Computed values

Ta₁₀NbV [C2/m, monoclinic] by rSCAN (remark: doubtful: it includes the strain energy of another functional's geometry) → ΔE_mix vs. P2/m Ta₅Nb and P2/m Ta₅V 2.275 meV/atom